Calculated properties

r²SCAN+rVV10 gives the band of the antisymmetric deformation of CH3 bonded to N (4 modes per cell) at the reacting site after the step SiMe3(NMe2) → SiMe3* + NMe2* on bare α-quartz SiO2(0001), closed by siloxane bridges (1.4 nm² cell) (remark: such values missed their lab check in r2SCAN+rVV10; the product may have lower forms) a mean harmonic wavenumber weighted by IR intensity of 1496 cm-1 and a harmonic band position after H → D exchange of 1076 cm-1.